Simulation summary

With HSE06-D3(BJ)//r2SCAN+rVV10, we obtain for the reaction O-H* + VO(OiPr)3 → O-VO(OiPr)2* + iPrOH (first ligand exchange) on low-cristobalite SiO<sub>2</sub>(101) with 4.9 single silanol groups per square nanometre (1.63 nm² slab cell) (remark: not checked against measurements) an adsorption energy before reaction (negative if bound) of -1.44 eV, a reaction energy (from the separated reactants to the separated products) of -0.75 eV, a reaction energy (from the separated reactants to the separated products, at the best site found) of -0.80 eV, a reaction energy (from the separated reactants to the adsorbed products, before desorption) of -0.75 eV and a desorption energy of the gaseous product of 0.00 eV.
With rev-vdW-DF2//r2SCAN+rVV10, we obtain for the etch step Cl2(g) → Cl (held as an anion, near the surface but with no covalent bond to it) + Cl (on the site's own Si and its neighbour Si), with the surface's Si-Si (the named bond) parted (the first reaction of Cl2 near the Si-Si dimer bond of (*Si)2(*SiCl)SiCl) on Si(100)-(2×1) passivated with one Cl per dimer atom (two per dimer) (lateral cell area of 1.18 nm²) (remark: not checked against measurements) an adsorption energy before reaction (negative if bound) of -0.16 eV and a reaction energy (from the separated reactants to the product) of -0.22 eV.
Calculations on the reaction H(g) + Cl* → HCl(g) (abstraction by a radical) at a surface Si atom on Cl-covered pseudomorphic Si<sub>0.5</sub>Ge<sub>0.5</sub>(001)-2×1 with the in-plane lattice of Si, film strain −2.0% (2.36 nm² slab cell) with HSE06-D3(BJ)//r2SCAN+rVV10 (remark: not checked against measurements; one random arrangement of the alloy) yield an adsorption energy before reaction (negative if bound) of -0.01 eV, a reaction energy (from the separated reactants to the separated products) of -0.31 eV, a reaction energy (from the separated reactants to the adsorbed products, before desorption) of -0.62 eV and a desorption energy of the gaseous product of 0.31 eV.